{"formula": "Y3VO6", "sg": "R3", "xc": "PBEsol", "density of states N(E) averaged over approximately EF ± 0.2 eV [states/eV per atom]": 0.667, "spin polarization near the Fermi level [%]": 100, "maximum local spin moment [μ_B]": 1.567}
{"formula": "Fe3Ni4", "sg": "R3", "xc": "MACE-MPA-0 (machine-learned potential)", "elastic modulus C44 [GPa]": 64.88, "Poisson's ratio from the Hill-averaged bulk and shear moduli": 0.308, "longitudinal wave speed cL in a polycrystal [km/s]": 5.774, "polycrystalline shear wave velocity [km/s]": 3.042, "elastic-constant Debye temperature TD [K]": 449.7}